Simulation summary

Bi₄MnFe₃O₁₂ (P1), (011)-oriented surface by r²SCAN (remark: may be polar) → specific surface energy 0.7 J/m2
yttrium platinum antimonide (YPtSb) (F4̄3m) by r2SCAN+rVV10 → bulk modulus B0 112 GPa
Na₁₅Ba₁₂AgAs₁₆ (Cm) by r2SCAN+rVV10 → volumetric mass density 4.56 g/cm³, formation energy with respect to competing phases 5 meV/atom, energy of cohesion 3.15 eV/atom
Pm2SeO6 (P21/c) by HSE (remark: 4f levels left out) → computed Eg^dir 5.04 eV, computed band gap with SOC 4.82 eV
Mg3Zn2Te5 (I-4m2) by HSE → computed band gap Eg 2.7 eV
PbCd₂₄Be₇O₃₂ (Cm) by HSE → magnetic moment per atom 0.0 μ_B/atom
LiSc₃Te₄ (I4/mmm) by r²SCAN (remark: 100% if the elements aren't told apart) → Wulff area ratio A_{hkl}/A_total for the dominant form 66 %
Sc₄Bi₃Te (Cmmm) by r2SCAN+rVV10 → volumetric mass density 7.36 g/cm³, formation energy with respect to competing phases 13 meV/atom, energy of cohesion 4.36 eV/atom, electronic DOS g(EF) 0.31 per eV per atom
Mn₆Co₅Ga (P3m1), (011̄2)-oriented surface by r²SCAN → specific surface energy 2.4 J/m2
TiSnO₄ (Cmmm), (010)-oriented surface by r²SCAN → specific surface energy 1.0 J/m2
ScSe₂ (C2/m), Se interstitial (Seᵢ) by the study of a defect (r2SCAN, against HSE06's band edges) → defect formation energy (DFE) with EF at the center of the band gap, under defect-favoring growth conditions 1.38 eV, interstitial formation energy at mid-gap (elemental reference) 1.38 eV
Ag₃TaTe₄ (P4̄3m) by r²SCAN → cell volume per atom 33 A^3/atom
BaRh₆Si₄ (P6̄m2) by r²SCAN → weighted surface energy of the Wulff shape 1.59 J/m2, Wulff area ratio A_{hkl}/A_total for the dominant form 47 %, equilibrium morphology flatness 1, elongation ratio of the Wulff shape 1.08, equilibrium morphology sphericity 0.96, formation energy at a particle size of 5 nm -0.646 eV/atom
Ti₅Se₄ (I4/m), (110)-oriented surface by r²SCAN (remark: on (110), next to Ti) → activation barrier Ea for H₂O(ads) dissociation calculated with the r2SCAN functional 1.14 eV, r2SCAN H₂O(g) dissociative chemisorption barrier 0.38 eV, energy of dissociatively adsorbed H₂O with adjacent fragments, using the r²SCAN functional -1.03 eV, transition-state (TS) energy for H₂O splitting at the r2SCAN level 0.376 eV
CuNb₃O₈ (C2/m) by r2SCAN+rVV10 → magnetic moment per atom 0.0 μ_B/atom
ZnBeSe₂ (Pna2₁) by r2SCAN+rVV10 → volumetric mass density 4.91 g/cm³, formation energy with respect to competing phases 11 meV/atom, energy of cohesion 3.61 eV/atom
Bi₂Sn₂Te₅ (P3̄m1), scheme: MBD-FI, parts: layers by HSE06+TS (on r2SCAN+rVV10's structures) → E_exf (HSE06+TS) 15.7 meV/Å²
FeIr₄ (I4/m), (231)-oriented surface by r²SCAN → E_vac − EF 5.0 eV
ordered ZnSiSb₁.₅P₀.₅ (C2) by r²SCAN → shear modulus of elasticity 39 GPa, tensile modulus 98 GPa
ordered In₀.₇₅Al₀.₂₅As (I4̄2m), (102)-oriented surface by r²SCAN (remark: on (102), next to Al and As) → r2SCAN H₂(g) dissociative chemisorption barrier 0.943 eV, energy of dissociatively adsorbed H₂ with adjacent fragments, using the r²SCAN functional -0.12 eV, transition-state (TS) energy for H₂ splitting at the r2SCAN level 0.94 eV
VFeSi (Ima2), spin polarization neglected by r²SCAN → cell volume per atom 12 A^3/atom
CuIn₃₂As₇P₂₄ (Cmm2), (111)-oriented surface by r2SCAN+rVV10 → specific surface energy 0.8 J/m2
NiAs-type RhBi by r²SCAN → magnetic moment per atom 0.0 μ_B/atom
FeCo₂B (Pnma) by r²SCAN → cell volume per atom 10 A^3/atom
Ca₃Ga₂P₄ (C2/c) by HSE → computed Eg^dir 1.79 eV, computed band gap with SOC 1.68 eV
LiDy₂Pd₅ (I4/mmm), (101)-oriented surface by the study of adsorption in BEEF-vdW (on RPBE's structures) → BEEF-vdW ensemble uncertainty in the H adsorption energy 0.19 eV
CaIrCu (Imma), (011)-oriented surface by r²SCAN → specific surface energy 1.5 J/m2
NaCaRh₄Ge₄ (P4/mmm) by r²SCAN → bulk modulus B0 102 GPa
ordered GaSe₀.₅S₀.₅ (P3m1) by rev-vdW-DF2 → heat of formation -0.5 eV/atom
Ca₄AsCl₅ (C2/m) by r²SCAN → heat of formation -2.4 eV/atom
ScZr₂In (I4/mmm) by r2SCAN+rVV10 → bulk modulus B0 89 GPa
ScPt₅Si (P4/mmm), (112)-oriented surface by r²SCAN → specific surface energy 1.9 J/m2